Simulation summary

an optimally tuned hybrid (PBE-based) gives AlCd2BiO6 (R3, rhombohedral) a tuned fraction of short-range exact exchange of 21.3 % and a WF spread Ω for the orbital used to tune the hybrid of 1.42 Å². an optimally tuned hybrid (PBE-based) predicts that Al2YN3 (Cmc21, orthorhombic) has a tuned fraction of short-range exact exchange of 25.1 % and a WF spread Ω for the orbital used to tune the hybrid of 1.71 Å². an optimally tuned hybrid (PBE-based) predicts that spinel ZnGa2O4 (Fd-3m) has a tuned fraction of short-range exact exchange of 25.8 % and a WF spread Ω for the orbital used to tune the hybrid of 1.21 Å². an optimally tuned hybrid (PBE-based) gives InCd2AgS4 (Pmn21, orthorhombic) a tuned fraction of short-range exact exchange of 27.6 % and a WF spread Ω for the orbital used to tune the hybrid of 2.71 Å².